Computed values

Q: What does HSE06 give for a gadolinium dopant on a boron site in cubic BAs (No. 216) (remark: this charge state isn't settled)?
A: The closest gadolinium–arsenic distance, charge state +2 is 2.49 Å, the off-center distance of the Gd dopant, charge state +2 is 0.94 Å, the closest gadolinium–arsenic distance, charge state +1 is 2.53 Å, the off-center distance of the Gd dopant, charge state +1 is 0.90 Å, the closest gadolinium–arsenic distance, charge state 0 is 2.47 Å and the off-center distance of the Gd dopant, charge state 0 is 1.02 Å.